Ga2PdLi in No. 225 | WC | formation energy from the elements -0.5 eV per atom
InScN2 in No. 74 | PBE0+D3(BJ)-ATM | calculated band gap 2.3 eV
CaTaTe3 in P63/mmc | PET-OMat-S (machine-learned potential) (remark: without LO-TO splitting) | highest-frequency Γ mode without LO–TO splitting 165 cm⁻¹
SnSi3 in No. 42 | DFT (r2SCAN) (remark: doubtful: it includes the strain energy of another functional's geometry) | formation energy from the elements 0.2 eV per atom